Al5PAs4 (R3m) (+2% biaxial strain in the (0001) plane) was studied in PBE, where its energy relative to the unstrained cell equals 8.628 meV/atom and its mean in-plane stress, positive in tension equals 2.954 GPa.
Within LDA, TiScN2 (P4/mmm) (under an applied pressure of 5 GPa) is found to have a density of states within about 0.2 eV of the Fermi level of 0.272 states/eV per atom and a mean Fermi velocity of 6.914 10⁵ m/s.
Within PBE, AlGa3O6 (R3) is found to have a lattice constant a of 5.001 Å, a lattice constant c of 13.51 Å, a density of 5.656 g/cm³, a mean distance to the nearest neighbour of 1.927 Å, a shortest distance from O to its first shell of neighbours of 1.897 Å and a longest distance from O to its first shell of neighbours of 2.128 Å.
Ti2ZrN3 (I4/mmm) (-1.5% axial strain in the [100] direction) was studied in PBEsol, where its lattice constant c equals 13.03 Å, its density equals 6.220 g/cm³, its mean distance to the nearest neighbour equals 2.084 Å, its shortest distance from Zr to its first shell of neighbours equals 2.166 Å, its longest distance from Zr to its first shell of neighbours equals 2.215 Å and its mean transverse strain equals 0.381 %.
Within HSE06, Ge3Si (P63mc) is found to have a theoretical smallest direct gap of 0.659 eV.
CuCoGeSi (Pm) (-1.6% axial strain in the [010] direction) was studied in PBE, where its density of states within about 0.2 eV of the Fermi level equals 0.357 states/eV per atom, its energy relative to the unstrained cell equals 0.802 meV/atom and its uniaxial stress, positive in tension equals -0.806 GPa.
Within r2SCAN, Ti2LiO4 spinel (biaxial ε∥ = +4.5%, (001) plane) is found to have a density of states within about 0.4 eV of the Fermi level of 0.351 states/eV per atom.
Within PBE, Hf2Cd (I4/mmm) is found to have a lowest optical phonon at the zone centre (negative if imaginary) of 81.00 cm⁻¹.